Computed values

According to rVV10, ordered Hf₀.₅Zr₀.₅SeTe (P2/m, No. 10) (+1.2% [001] uniaxial strain) has a density of electronic states g(E) within roughly 0.2 eV on either side of the Fermi level of 0.162 states/eV per atom, a strain energy per atom of 0.955 meV/atom and a σ (uniaxial, tension positive) of 0.922 GPa. At the GGA-PBEsol level, TaMoN₂ (P3̄m1, No. 164) shows a density of electronic states g(E) within roughly 0.2 eV on either side of the Fermi level of 0.386 states/eV per atom. According to MS2, rhodium metal has a density of electronic states g(E) within roughly 0.2 eV on either side of the Fermi level of 1.137 states/eV per atom and a mean Fermi velocity ⟨v_F⟩ of 6.564 10⁵ m/s. At the GGA-PBE level, PbSrCuO₃ (Imm2, No. 44) (fixed BaSrCuO₃ cell) shows a density of electronic states g(E) within roughly 0.2 eV on either side of the Fermi level of 0.122 states/eV per atom. According to PBE+SOC, MgMo₄Al (C2/m, No. 12) (under biaxial strain of -2.4% in the (001) plane) has a density of electronic states g(E) within roughly 0.2 eV on either side of the Fermi level of 0.792 states/eV per atom. At the GGA-PBEsol level, SrAl₄ (I4/mmm, No. 139) (under biaxial strain of -1.5% in the (110) plane) shows a density of electronic states g(E) within roughly 0.2 eV on either side of the Fermi level of 0.253 states/eV per atom, a strain energy per atom of 4.047 meV/atom and an average in-plane normal stress (+ tensile, − compressive) of -2.013 GPa. At the r²SCAN level, LaRu3Si2 (P6/mmm) (+1.5% biaxial strain in the (0001) plane) shows a density of electronic states g(E) within roughly 0.2 eV on either side of the Fermi level of 0.772 states/eV per atom. According to GGA-PBEsol, ZrVN₂ (P3̄m1, No. 164) (under biaxial strain of -4.5% in the (0001) plane, other dimensions fixed) has a density of electronic states g(E) within roughly 0.2 eV on either side of the Fermi level of 0.569 states/eV per atom, a mean Fermi velocity ⟨v_F⟩ of 3.748 10⁵ m/s, a strain energy per atom of 80.79 meV/atom and an average in-plane normal stress (+ tensile, − compressive) of -31.35 GPa. At the GGA-PBE level, TiMoN2 (P-6m2) shows a density of electronic states g(E) within roughly 0.2 eV on either side of the Fermi level of 0.337 states/eV per atom and a mean Fermi velocity ⟨v_F⟩ of 2.094 10⁵ m/s. According to DFT-LDA, ordered Al₂Se₁.₅Te₁.₅ (P2/m, No. 10) has a density of electronic states g(E) within roughly 0.2 eV on either side of the Fermi level of 0.173 states/eV per atom. According to WC, In₂B₂P₃As (Pmm2, No. 25) has a density of electronic states g(E) within roughly 0.2 eV on either side of the Fermi level of 0.068 states/eV per atom. According to GGA-PBE, CoNiSi₄ (R3̄m, No. 166) has a density of electronic states g(E) within roughly 0.2 eV on either side of the Fermi level of 0.191 states/eV per atom. According to DFT-LDA, VSn₂S₃Se₃ (P3m1, No. 156) (under biaxial strain of -3% in the (0001) plane) has a density of electronic states g(E) within roughly 0.2 eV on either side of the Fermi level of 0.234 states/eV per atom, a spin polarization near the Fermi level of 39.00 % and a maximum site-projected spin moment of 1.206 μB. According to PBE+D3(BJ), bismuth antimonide (Fm3̄m, No. 225) (remark: doubtful) has a density of electronic states g(E) within roughly 0.2 eV on either side of the Fermi level of 0.175 states/eV per atom and a mean Fermi velocity ⟨v_F⟩ of 6.819 10⁵ m/s. According to LAK, LaIr₅ (P6/mmm, No. 191) has a density of electronic states g(E) within roughly 0.2 eV on either side of the Fermi level of 1.199 states/eV per atom. According to GGA-PBEsol, dicobalt silicide (P6₃/mmc, No. 194) (P = 6 GPa) has a density of electronic states g(E) within roughly 0.2 eV on either side of the Fermi level of 0.855 states/eV per atom. At the GGA-PBE level, cubic perovskite BaRuO3 (Pm-3m) (remark: doubtful) shows a density of electronic states g(E) within roughly 0.2 eV on either side of the Fermi level of 0.564 states/eV per atom and a maximum site-projected spin moment of 1.027 μB. According to GGA-PBEsol, B2 RuAl (Pm-3m) (-2.4% biaxial strain in the (001) plane) has a density of electronic states g(E) within roughly 0.2 eV on either side of the Fermi level of 0.736 states/eV per atom, a mean Fermi velocity ⟨v_F⟩ of 5.832 10⁵ m/s, a strain energy per atom of 17.75 meV/atom and an average in-plane normal stress (+ tensile, − compressive) of -9.016 GPa. According to GGA-PBEsol, A15 V₃Ge (under biaxial strain of -3% in the (001) plane) has a density of electronic states g(E) within roughly 0.2 eV on either side of the Fermi level of 1.140 states/eV per atom and an average in-plane normal stress (+ tensile, − compressive) of -10.38 GPa. At the GGA-PBE level, B2 W₀.₅Mo₀.₅ (Pm3̄m, No. 221) (-4.5% [111] uniaxial strain) shows a density of electronic states g(E) within roughly 0.2 eV on either side of the Fermi level of 0.522 states/eV per atom, a strain energy per atom of 39.13 meV/atom and a σ (uniaxial, tension positive) of -18.18 GPa. At the DFT-LDA level, ZnO (P4/nmm) (remark: doubtful) shows a density of electronic states g(E) within roughly 0.2 eV on either side of the Fermi level of 0.055 states/eV per atom. According to GGA-PBE, NbSeTe (P6̄m2, No. 187) has a density of electronic states g(E) within roughly 0.2 eV on either side of the Fermi level of 1.050 states/eV per atom. According to GGA-PBE, TiPd₃Al₂ (P3̄m1, No. 164) has a density of electronic states g(E) within roughly 0.2 eV on either side of the Fermi level of 0.376 states/eV per atom. At the PBE+D3(BJ) level, ordered ZrS₀.₅Se₀.₅Te (P3m1, No. 156) shows a density of electronic states g(E) within roughly 0.2 eV on either side of the Fermi level of 0.225 states/eV per atom.